First-principles data

- ZnSr2N2 (#139), at 300 K: r²SCAN cutoff frequency for 50% of the phonon heat transport 75 1/cm, cutoff frequency for 90% of the phonon heat transport 167 1/cm
- h-BN (P63/mmc), at 600 K: r2SCAN+rVV10 cutoff frequency for 50% of the phonon heat transport 454 1/cm, cutoff frequency for 90% of the phonon heat transport 815 1/cm
- Gd4Si3S12 (#161), at 300 K: r²SCAN cutoff frequency for 50% of the phonon heat transport 38 1/cm, cutoff frequency for 90% of the phonon heat transport 118 1/cm
- CsH3P2O6 (#2), at 300 K: r²SCAN cutoff frequency for 50% of the phonon heat transport 35 1/cm, cutoff frequency for 90% of the phonon heat transport 398 1/cm
- Cr2AlMnSe6 (#146), at 300 K: r²SCAN cutoff frequency for 50% of the phonon heat transport 55 1/cm, cutoff frequency for 90% of the phonon heat transport 111 1/cm
- Cu2ZnSiTe3S (Cm), at 600 K: r²SCAN cutoff frequency for 50% of the phonon heat transport 35 1/cm, cutoff frequency for 90% of the phonon heat transport 64 1/cm
- FeIr3 (Pm-3m), at 300 K: r²SCAN cutoff frequency for 50% of the phonon heat transport 78 1/cm, cutoff frequency for 90% of the phonon heat transport 143 1/cm
- Dy4B6O15 (#15), at 600 K: r²SCAN cutoff frequency for 50% of the phonon heat transport 66 1/cm, cutoff frequency for 90% of the phonon heat transport 580 1/cm
- Ba6TeSe5 (#12), at 600 K: r2SCAN+rVV10 cutoff frequency for 50% of the phonon heat transport 42 1/cm, cutoff frequency for 90% of the phonon heat transport 85 1/cm
- AgYCaTe2Se (#63), at 300 K: r2SCAN+rVV10 cutoff frequency for 50% of the phonon heat transport 33 1/cm, cutoff frequency for 90% of the phonon heat transport 106 1/cm
- MnMgSbO6 (#163), at 600 K: r2SCAN+U cutoff frequency for 50% of the phonon heat transport 82 1/cm, cutoff frequency for 90% of the phonon heat transport 214 1/cm
- iron(III) borate (#62), at 600 K: r2SCAN+U cutoff frequency for 50% of the phonon heat transport 101 1/cm, cutoff frequency for 90% of the phonon heat transport 254 1/cm